Computed values

According to DFT-PBEsol, tetragonal ordered CsMg0.5Cd0.5As (P-4m2, #115) (remark: doubtful) has a relative permittivity εr (electronic contribution, averaged over directions) of 9.032 and a mean long-wavelength refractive index of 3.005.

According to DFT-PBEsol, In2AlGaSe6 (P1) (at 2 GPa) (remark: doubtful) has a relative permittivity εr (electronic contribution, averaged over directions) of 8.514 and a mean long-wavelength refractive index of 2.918.

According to r2SCAN+D4, rhombohedral Na2Li2CaP2 (R-3m, #166) has a relative permittivity εr (electronic contribution, averaged over directions) of 6.516 and a mean long-wavelength refractive index of 2.553.

According to DFT-r2SCAN, orthorhombic SrCdF4 (Cmc21, #36) has a relative permittivity εr (electronic contribution, averaged over directions) of 2.289 and a mean long-wavelength refractive index of 1.513.

According to DFT-PBEsol, MgAl2Se4 (Fd-3m) has a relative permittivity εr (electronic contribution, averaged over directions) of 6.954, a mean long-wavelength refractive index of 2.637 and an optical anisotropy Δn (ne − no) of 0.000.

At the DFT-r2SCAN level, trigonal RbGaSbH (P3m1, #156) (remark: doubtful: two programs disagree under PBEsol) shows a relative permittivity εr (electronic contribution, averaged over directions) of 8.090 and a mean long-wavelength refractive index of 2.844.

According to DFT-r2SCAN, InAl2N3 (P3m1) (+2.25% biaxial strain in the (10-10) plane, other dimensions held) (remark: doubtful) has a relative permittivity εr (electronic contribution, averaged over directions) of 5.310 and a mean long-wavelength refractive index of 2.304.

According to DFT-r2SCAN, triclinic BiSbNb2O8 (P-1, #2) has a relative permittivity εr (electronic contribution, averaged over directions) of 5.433 and a mean long-wavelength refractive index of 2.331.